* rhombohedral BiSiTe3 (R-3), I(Te) center: DD-RSH-CAM (remark: further charges may be stable) transition level above valence band (+1/-1) 1.14 eV, transition level below conduction band (+1/-1) 0.09 eV
* orthorhombic CdGeAsP (I2_12_12_1), Al(Ge) center, in the growth that favours it most: r2SCAN with HSE06 band edges formation energy with Fermi level in mid gap 0.33 eV
* Ba3ZnON2 (P4/mmm), (001) surface, ending in Ba over N and, on the other side, ending in BaO over Ba: r2SCAN meta-GGA (remark: The ionisation energy lies outside the usual range, so it may be wrong) mean surface energy 0.57 J/m², empty surface states below conduction bottom 0.56 eV, mean tensile surface stress averaged over directions 1.9 N/m
* monoclinic HgZn2Se3 (Cc), V(Se) center, site 4a at 0.14 0.09 0.4: HSE06 hybrid DFT transition level above valence band (+2/0) 0.74 eV, transition level below conduction band (+2/0) 0.70 eV
* monoclinic InTa(PO4)2(SO4) (Cc), H(i) center, in the growth that favours it most: r2SCAN with HSE06 band edges formation energy with Fermi level in mid gap 0.08 eV
* rhombohedral Hf5CN4 (R-3m), (0001) face, top layer N, then Hf, N and Hf and, on the other side, top layer Hf, then C: r2SCAN meta-GGA mean surface energy 2.60 J/m², mean tensile surface stress averaged over directions -2.0 N/m
* Al2AsP (P-4m2), samarium dopant on an aluminum site, defect formation energy minimized over growth conditions: r2SCAN with HSE06 band edges formation energy with Fermi level at valence band top (charge +1) 2.31 eV, formation energy with Fermi level at valence band top (charge 0) 2.35 eV, formation energy with Fermi level at valence band top (charge -1) 4.91 eV
* orthorhombic La3Ni (Pnma), V(La)⁰ center, site 8d at 0.16 0.07 0.68, La-rich: r2SCAN meta-GGA formation energy 1.7 eV
* cubic Co3CdN (Pm-3m), (111) face, top layer Co3Cd, then N and, on the other side, top layer N, then Co3Cd: r2SCAN meta-GGA mean surface energy 1.52 J/m², mean tensile surface stress averaged over directions 1.2 N/m
* tetragonal Ba3Hf2O7 (I4/mmm), (112) face, top layer Ba (out of BaO), then O (out of BaO) and 2 O, from the bulk band edges: r2SCAN meta-GGA ionization potential 4.3 eV
* tetragonal Bi2NiO6 (P4_2/mnm), (110) face, top layer O, then 2 O: r2SCAN meta-GGA surface energy 0.8 J/m²
* SrPdIn2 (Cmcm), (001) surface, ending in half a plane of In over SrPd: r2SCAN meta-GGA work function 3.5 eV